According to CAM-B3LYP, Sr2H4Se3S (Cm) (remark: doubtful: it includes the strain energy of another functional's geometry) has a mixing energy relative to SrH2S2 and SrH2Se2 in the P-3m1 structure of 1.367 meV/atom.